Calculated properties

[r²SCAN+U] Sr₂ZnO₃ (Immm, No. 71): theoretical density = 5.35 g/cm3, decomposition energy ΔEd (compound minus competing phases) = 90 meV atom⁻¹
[r²SCAN+rVV10] Na2Y2Hg3 (P4/mmm): theoretical density = 7.49 g/cm3, decomposition energy ΔEd (compound minus competing phases) = 21 meV atom⁻¹, atomization energy per atom = 2.29 eV atom⁻¹, DOS at EF = 0.49 per eV per atom
[r2SCAN] LiMnTe₂ (I4̄2d, No. 122): theoretical density = 4.32 g/cm3, atomization energy per atom = 2.95 eV atom⁻¹, DOS at EF = 0.404 per eV per atom
[r2SCAN] Cd₃Sb₂O₆ (Pbam, No. 55): theoretical density = 5.30 g/cm3, decomposition energy ΔEd (compound minus competing phases) = 35 meV atom⁻¹, atomization energy per atom = 3.61 eV atom⁻¹
[r2SCAN] Lu₆Y₆Ni₂CuGa₃Ge₆ (Pm, No. 6): theoretical density = 7.59 g/cm3, decomposition energy ΔEd (compound minus competing phases) = 73 meV atom⁻¹, atomization energy per atom = 4.75 eV atom⁻¹, DOS at EF = 0.47 per eV per atom
[PBEsol] TiTaC (P1̄, No. 2): theoretical density = 10.09 g/cm3, decomposition energy ΔEd (compound minus competing phases) = 32 meV atom⁻¹, DOS at EF = 0.57 per eV per atom
[r2SCAN] Mn3Al2Te6 (P-31c): theoretical density = 5.21 g/cm3, decomposition energy ΔEd (compound minus competing phases) = 162 meV atom⁻¹, atomization energy per atom = 3.20 eV atom⁻¹, DOS at EF = 0.22 per eV per atom
[r2SCAN] Ta₁₅C₁₆ (Im3̄m, No. 229): theoretical density = 13.70 g/cm3, atomization energy per atom = 8.37 eV atom⁻¹, DOS at EF = 0.229 per eV per atom